Calculated properties

[BEEF-vdW against the same mixture] thorium monoxide in Fm-3m, #225, compare: mixture: E(compound) − E(competing-phase mixture) in BEEF-vdW = 318 meV atom⁻¹
[BEEF-vdW against the same mixture] NbBe2 in Fd-3m, compare: mixture: E(compound) − E(competing-phase mixture) in BEEF-vdW = 23 meV atom⁻¹
[BEEF-vdW against the same mixture] CaTe3 in P4/mmm, compare: mixture: E(compound) − E(competing-phase mixture) in BEEF-vdW = 67 meV atom⁻¹
[BEEF-vdW against the same mixture] KCu3Te3 in Pm-3n, #223, compare: mixture: E(compound) − E(competing-phase mixture) in BEEF-vdW = 25 meV atom⁻¹
[BEEF-vdW against the same mixture] Heusler MgNi2Sb, compare: mixture: E(compound) − E(competing-phase mixture) in BEEF-vdW = 59 meV atom⁻¹
[BEEF-vdW against the same mixture] ZrBe2H in P-6m2, #187, compare: mixture: E(compound) − E(competing-phase mixture) in BEEF-vdW = 75 meV atom⁻¹
[BEEF-vdW against the same mixture] Rh3InPb2 in P-6m2, compare: mixture: E(compound) − E(competing-phase mixture) in BEEF-vdW = 23 meV atom⁻¹
[BEEF-vdW against the same mixture] RhCd in Pm-3m, #221, compare: mixture: E(compound) − E(competing-phase mixture) in BEEF-vdW = 29 meV atom⁻¹
[BEEF-vdW against the same mixture] HfReTc in Imma, compare: mixture: E(compound) − E(competing-phase mixture) in BEEF-vdW = 38 meV atom⁻¹
[BEEF-vdW against the same mixture] yttrium hexaboride in Pm-3m, #221, compare: mixture: E(compound) − E(competing-phase mixture) in BEEF-vdW = 42 meV atom⁻¹
[BEEF-vdW against the same mixture] MoTcP2 in P-6m2, #187, compare: mixture: E(compound) − E(competing-phase mixture) in BEEF-vdW = 41 meV atom⁻¹
[BEEF-vdW against the same mixture] TiBeC in P63/mmc, #194, compare: mixture: E(compound) − E(competing-phase mixture) in BEEF-vdW = 24 meV atom⁻¹